DFT results

| Crystal | Symmetry | Method | Remark | Electron effective mass m* [m_e] |
|---|---|---|---|---|
| GeC2O4 | C2/c | LDA | doubtful | 3.30 |
| Al6BP7 | R3m | PBEsol | - | 0.22 |
| SrCaSn2Te2S2 | P2/m | PBEsol | - | 0.24 |
| LiMg2AlSe4 | I-4 | r2SCAN | - | 0.23 |